First-principles data

## tetragonal (P42/nmc) HfO2 with Ti on 6.25% of the cation sites, clamped to the polar phase's (001) plane at -3% biaxial strain, in its own lowest orientation, one quasi-random Hf30Ti2O64 cell
HSE06 on r2SCAN+rVV10 geometries results
remark: not checked against measurements; the tetragonal cell is distorted, and is tetragonal only on average
theoretical band gap (counting any defect levels): 5.21 eV

## P21/c Hf0.5Zr0.5O2 co-doped with 3.12% Y and 3.12% Ga on the cation sublattice, charge-compensated by vacancies on 1.56% of O sites, stress-free, one quasi-random Hf15Zr15YGaO63 cell
DFT-r2SCAN results
remark: not checked against measurements
theoretical band gap (counting any defect levels): 4.14 eV

## wurtzite AlN with 16.7% Sc on the cation sublattice, (0001) film at -2% biaxial strain, one quasi-random Al40Sc8N48 cell, lowest unconstrained path found for polarization reversal in 48 formula units
HSE06 on r2SCAN+rVV10 geometries results
theoretical band gap (at the transition state): 4.75 eV

## wurtzite AlN with Zn on 8.33% of the cation sites and Si on 8.33% of the cation sites, (0001) film at +1% biaxial strain, one quasi-random Al40Zn4Si4N48 cell, uniform polarization reversal through the layered hexagonal structure
HSE06 on r2SCAN+rVV10 geometries results
theoretical band gap (at the transition state): 4.46 eV

## wurtzite Zn0.67Mg0.33O:Y with 4.17% cation-site substitution and 2.08% of cation sites vacant for charge compensation, stress-free, one quasi-random Zn29Mg16Y2O48 cell
HSE06 on r2SCAN+rVV10 geometries results
remark: this method missed its lab check
theoretical band gap (counting any defect levels): 3.13 eV

## tetragonal (P42/nmc) ZrO2 with Gd on 6.25% of the cation sites, Ti on 3.12% of the cation sites and compensating vacancies on 1.56% of the O sites, stress-free, one quasi-random Zr29Gd2TiO63 cell
HSE06 on r2SCAN+rVV10 geometries results
remark: not checked against measurements; 4f levels left out
theoretical band gap (counting any defect levels): 5.32 eV

## zinc blende AlN doped with 25% Cr on the cation sites, stress-free, one quasi-random Al36Cr12N48 cell
DFT-r2SCAN results
remark: the same calculation in HSE06 missed its lab check; an electronic state is unsure; a structure has almost no gap, so the k-mesh may be too coarse
theoretical band gap (counting any defect levels): 0.11 eV

## antipolar orthorhombic (Pbca) Hf0.5Zr0.5O2 with Ge on 6.25% of the cation sites, clamped to the polar phase's (111) plane at +1% biaxial strain, in its own lowest orientation, one quasi-random Hf15Zr15Ge2O64 cell
DFT-r2SCAN results
remark: not checked against measurements
theoretical band gap (counting any defect levels): 3.82 eV

## ZrO2 in the monoclinic P21/c phase, V substituting on 12.5% of cation sites and N on 6.25% of anion sites, stress-free, one quasi-random Zr28V4O60N4 cell
DFT-PBEsol results
remark: not checked against measurements
theoretical band gap (counting any defect levels): 1.99 eV

## antipolar o-ZrO2 (Pbca) with Si substituted at 6.25% of the cation sites, clamped to the polar phase's (111) plane at -3% biaxial strain, in its own lowest orientation, one quasi-random Zr30Si2O64 cell
HSE06 on r2SCAN+rVV10 geometries results
remark: not checked against measurements
theoretical band gap (counting any defect levels): 5.17 eV

## polar orthorhombic (Pca21) Hf0.5Zr0.5O2 with Gd on 12.5% of the cation sites and compensating vacancies on 3.12% of the O sites, (001) film at +2% biaxial strain, one quasi-random Hf14Zr14Gd4O62 cell
HSE06 on r2SCAN+rVV10 geometries results
remark: not checked against measurements; 4f levels left out
theoretical band gap (counting any defect levels): 5.21 eV

## anatase modification of TiO2, (100) film at +2% biaxial strain, space group Imma
G0W0@PBEsol on r2SCAN+rVV10 geometries results
remark: not checked against measurements
theoretical band gap: 3.94 eV

## polar orthorhombic (Pca21) ZrO2 with Ce on 6.25% of the cation sites, (001) film at -1% biaxial strain, one quasi-random Zr30Ce2O64 cell
HSE06 on r2SCAN+rVV10 geometries results
remark: not checked against measurements
theoretical band gap (counting any defect levels): 4.04 eV

## wurtzite GaN with Zn on 16.7% of the cation sites and Nb on 8.33% of the cation sites, stress-free, one quasi-random Ga36Zn8Nb4N48 cell, uniform polarization reversal through the layered hexagonal structure
HSE06 on r2SCAN+rVV10 geometries results
theoretical band gap (at the transition state): 1.93 eV

## polar orthorhombic (Pca21) HfO2 with B on 6.25% of the cation sites and compensating vacancies on 1.56% of the O sites, stress-free, one quasi-random Hf30B2O63 cell
HSE06 on r2SCAN+rVV10 geometries results
remark: not checked against measurements
theoretical band gap (counting any defect levels): 5.59 eV

## wurtzite AlN with 8.33% Dy on the cation sublattice, stress-free, one quasi-random Al44Dy4N48 cell
DFT-HSE06 results
remark: this method missed its lab check; 4f levels left out
theoretical band gap (counting any defect levels): 4.92 eV